Calculated properties

Task: estimate the r2SCAN meta-GGA result for ordered In0.6Ga0.4As (R3m, no. 160) (+3% (0001) biaxial strain).
Answer: strain normal to the (0001) plane -1.513 %

Task: estimate the HSE06 hybrid DFT result for BaMgOPo (P63mc) (+3% biaxial strain in the (0001) plane).
Answer: strain normal to the (0001) plane -2.010 %

Task: estimate the r2SCAN meta-GGA result for InAl4P5 (R3m) (-0.5% biaxial strain in the (0001) plane).
Answer: strain normal to the (0001) plane 0.260 %

Q: What does r2SCAN+D3(BJ) give for MoSTe (R3m, no. 160) (-1% (0001) biaxial strain)?
A: The strain normal to the (0001) plane is 0.591 %.

Task: estimate the r2SCAN meta-GGA result for 4H-Ag (-2% (0001) biaxial strain).
Answer: strain normal to the (0001) plane 1.762 %

Task: estimate the r2SCAN+D3(BJ) result for ordered In0.25Ga0.75Te0.75Se0.25 (P3m1, no. 156) (-1.5% (0001) biaxial strain).
Answer: strain normal to the (0001) plane 0.819 %

Task: estimate the r2SCAN meta-GGA result for Ba2CuO2F (R-3m, no. 166) (+1% (0001) biaxial strain).
Answer: strain normal to the (0001) plane -1.794 %

Q: What does r2SCAN meta-GGA give for Ti2Se (P63/mmc) (-1.2% biaxial strain in the (0001) plane)?
A: The strain normal to the (0001) plane is 0.741 %.

Q: What does r2SCAN meta-GGA give for KNa2Au3SbP (R3m, no. 160) (+0.8% (0001) biaxial strain)?
A: The strain normal to the (0001) plane is -0.644 %.

Q: What does r2SCAN+rVV10 give for rhombohedral BN (-0.75% (0001) biaxial strain)?
A: The strain normal to the (0001) plane is -0.057 %.

Q: What does r2SCAN+D3(BJ) give for YHBr2 (P63/mmc, no. 194) (+1.2% (0001) biaxial strain)?
A: The strain normal to the (0001) plane is -0.553 %.

Q: What does HSE06+D3 give for Li2H6PtO6 (P-3, no. 147) (-2.25% (0001) biaxial strain)?
A: The strain normal to the (0001) plane is 1.250 %.

Q: What does r2SCAN meta-GGA give for Pb3SnS4 (R-3m, no. 166) (+1.2% (0001) biaxial strain)?
A: The strain normal to the (0001) plane is -1.232 %.

Task: estimate the HSE06+D3 result for CaMgVI6 (P312, no. 149) (+1% (0001) biaxial strain).
Answer: strain normal to the (0001) plane -0.702 %

Task: estimate the r2SCAN meta-GGA result for ordered Mg0.5Zn0.5O (P3m1, no. 156) (-1% (0001) biaxial strain).
Answer: strain normal to the (0001) plane 1.042 %

Q: What does HSE06 hybrid DFT give for Zr2N2Se (P63/mmc, no. 194) (-0.5% (0001) biaxial strain)?
A: The strain normal to the (0001) plane is 0.353 %.

Q: What does r2SCAN meta-GGA give for B5Bi2As2Sb (R3m, no. 160) (+1% (0001) biaxial strain)?
A: The strain normal to the (0001) plane is -0.254 %.

Q: What does r2SCAN meta-GGA give for PbSnSSe (R3m, no. 160) (+0.8% (0001) biaxial strain)?
A: The strain normal to the (0001) plane is -0.764 %.

Q: What does r2SCAN+D3(BJ) give for 3R-TaS2 (+2% (0001) biaxial strain)?
A: The strain normal to the (0001) plane is -0.519 %.

Task: estimate the r2SCAN meta-GGA result for GeSi5 (P3m1, no. 156) (-0.75% (0001) biaxial strain).
Answer: strain normal to the (0001) plane 0.293 %

Q: What does r2SCAN meta-GGA give for ordered Sc0.5Al0.5N (R3m, no. 160) (+2% (0001) biaxial strain)?
A: The strain normal to the (0001) plane is -1.129 %.

Task: estimate the r2SCAN meta-GGA result for ordered In0.4Ga0.6As0.8Sb0.2 (R3m, no. 160) (+2% (0001) biaxial strain).
Answer: strain normal to the (0001) plane -0.968 %

Q: What does r2SCAN meta-GGA give for Ga2O3 (R3m, no. 160) (-1% (0001) biaxial strain)?
A: The strain normal to the (0001) plane is 0.627 %.

Q: What does r2SCAN meta-GGA give for ordered Hg0.2Cd0.8S0.2Te0.8 (R3m, no. 160) (+1.6% (0001) biaxial strain)?
A: The strain normal to the (0001) plane is -1.285 %.